1. TiNbSi4 (space group Amm2, #38), neutral titanium-on-niobium antisite (Ti_Nb), 30 atoms/cell: PBE density of states within about 0.4 eV of the Fermi level 0.394 states/eV per atom